Q: What does r2SCAN+rVV10 give for the reaction O-H* + SiMe3(NC4H8) → O-SiMe3* + pyrrolidine (first ligand exchange) on a-SiO2 with 4.1 OH/nm² (1.45 nm² cell) (remark: one patch of a glass that a learned potential made)?
A: The ZPE contribution to the adsorption energy of the precursor state before reaction is -0.04 eV and the ΔZPE of reaction (separated reactants → separated products) is 0.05 eV.

Task: estimate the HSE06 on r2SCAN geometries result for an O atom (bonded to 2 Ga and 1 Zn; to 2 Ga and 2 Zn without the defect; 2.65 Å from the defect) at an O vacancy holding one H (charge -1; as H on metal; the missing O was bonded to 2 In, 1 Ga and 1 Zn; nearest metals In at 1.3 Å, In at 2.1 Å, Ga at 2.3 Å, Zn at 2.7 Å and Ga at 3.4 Å) in non-crystalline InGaZnO4 formed by cooling at 3 kelvin per picosecond (remark: such values missed their lab check; a learned potential made the glass; metals trap two of the electrons, and in HSE06 such forms are almost never as stable as charge +1).
Answer: ¹⁷O quadrupole coupling C_Q (eQV_zz/h) 4.79 MHz

Task: estimate the r2SCAN+rVV10 result for H2O adsorbed on a full inhibitor layer of methanesulfonic acid (bound by MeSO3H + OH* → CH3SO3* + H2O; 4.2 per nm²) on a-HfO2 (6.7 OH/nm²) (1.19 nm² cell) (remark: one patch of a glass that a learned potential made).
Answer: nearest-neighbor distance from the molecule's O to surface Hf 2.28 Å, nearest-neighbor distance from the molecule's H to surface O 1.87 Å and Bader net charge of the adsorbate 0.01 e

Task: estimate the r2SCAN+rVV10 result for pseudomorphic Pt on bare cubic TaN(100) (remark: this method missed its lab check on wetting; includes a change of the substrate itself; a soft, vacancy-free slab, unlike the real crystal; the slab's layers can slide, which moves energies by 0.2 eV).
Answer: energy per atom to add ML 3, referenced to strain-free bulk metal -0.04 eV

Task: estimate the RPBE//rev-vdW-DF2 result for CH2CNC on Ru(0001) with 7.9 preadsorbed CH per nm² (1.02 nm² cell) (remark: the same calculation in rev-vdW-DF2 missed its lab check on clean surfaces; the layer rearranges into a lower form than its reference).
Answer: ΔE_form with CH4, NH3 and H2 gases as the energy reference 5.67 eV and ΔΔE_ads vs. clean surface (positive = weaker binding) 0.49 eV